Calculated properties

LDA predicts that Ni₂PdCu (P2/m, No. 10) has a magnetic moment of 0.32 μB/atom.